Compound, Symmetry, Method, Atomic volume [Å³ per atom]
Nb2CoP, P21/m, r2SCAN meta-GGA, 14.4
NbV5Ir2, P-4m2, r2SCAN meta-GGA, 14.1
C20H22F4I2N4O2, P-1, r²SCAN+rVV10, 10.1
Tl3YPu2S6, C2/m, r²SCAN+rVV10, 26.5
Hf2Pt9Cu, P4/mmm, r2SCAN meta-GGA, 15.5
Ca3Zn4Ge2, C2/m, r2SCAN meta-GGA, 21.3
SnIrSe4, C2/m, r²SCAN+rVV10, 23.2
C18H32O22Y2, P-1, r²SCAN+rVV10, 9.5
Sr6Ge2ON, Fm-3m, r²SCAN+rVV10, 26.1
Ba7Sr6, Cm, r2SCAN meta-GGA, 63.5
Ta3Fe5B2, P4/mbm, r2SCAN meta-GGA, 11.3
Mn2PdAu5, Pbam, r2SCAN meta-GGA, 16.6
La3Ni7Ru2, R-3m, r2SCAN meta-GGA, 15.6
MgSbO2Br, P21/m, r²SCAN+rVV10, 17.4
Mg4ZrPt15, P4/mmm, r2SCAN meta-GGA, 15.4
V3Mn2Ru, P4/mmm, r2SCAN meta-GGA, 13.4